Computed values

## N on O's site near the interface of SiO2 on the polar faces of Al0.25Ga0.75N, 5.5 Å into the amorphous SiO2 from interface 2, the N face, (000-1), of Al0.25Ga0.75N against SiO2, at a site bonded to 2 Si
HSE06 results
remark: one site in one model; not converged with the cell's size; this method missed its lab check
U_eff = E(q+1) + E(q−1) − 2E(q) at q = +1: 1.16 eV

## V_Si near the Si4O5N2/Si(001) interface, site bonded to 2 O + 2 Si, 0.6 Å into Si from interface 2
HSE06 results
remark: one site in one model; a nearby site is lower; a lower state of another sort isn't counted; the defect moves or rebonds away from this site; includes a wider rearrangement of the stack; the carrier is trapped on other atoms nearby; its rebonding leaves an atom further out short of a bond; this method missed its lab check
U_eff = E(q+1) + E(q−1) − 2E(q) at q = 0: 1.60 eV

## interstitial oxygen close to the interface of amorphous Al2O3 with the (001) face of In2O3 in the bixbyite structure, 2.7 Å into the amorphous Al2O3 from interface 2, bonded to 1 Al + 1 In + 1 O at charge +2, bonded to 3 Al at charge -2
r2SCAN results
remark: one site in one model; not converged with the cell's size; its depth differs with its charge; the same calculation in HSE06 missed its lab check
U_eff = E(q+1) + E(q−1) − 2E(q) at q = +1: -0.12 eV

## As_Al near the interface of Al2O3-capped, cation-terminated In0.5Ga0.5As(001), 5.8 Å into the amorphous Al2O3 from interface 1, the upper cation-terminated (001) face of In0.5Ga0.5As against Al2O3, at a site bonded to 5 O
r2SCAN results
remark: one site in one model; includes a wider rearrangement of the stack; not converged with the cell's size; the same calculation in HSE06 missed its lab check
U_eff = E(q+1) + E(q−1) − 2E(q) at q = +1: -1.83 eV